| crystal | system | functional | remark | isotropic ²⁹Si hyperfine parameter A_iso [MHz] | A_dip(²⁹Si) (A∥ = A_iso + 2A_dip) [MHz] |
|---|---|---|---|---|---|
| 4H-silicon carbide | Ti_Si–Si_C complex, 4H polytype, charge -1, spin 1/2, on the quasi-cubic site of C and the quasi-cubic site of Si, about Cs symmetry, nucleus: Si with 4 C at 1.83 to 1.95 Å and 1 Ti at 2.64 Å, 2.64 Å from the atom with the most spin, mean of 2 alike | HSE06 | rough, as it's sensitive to the k-mesh; the isotropic part lacks core polarization | -9.60 | -0.77 |
| c-silicon | Sb_Si–Au_Si complex, charge +1, spin 1/2, about Cs symmetry, nucleus: Si with 3 Si at 2.32 to 2.35 Å and 1 Au at 2.42 Å, with the most spin | DD-PBE0 on HSE06 geometries | the ground state is unsure; the isotropic part lacks core polarization | -70.2 | -29.9 |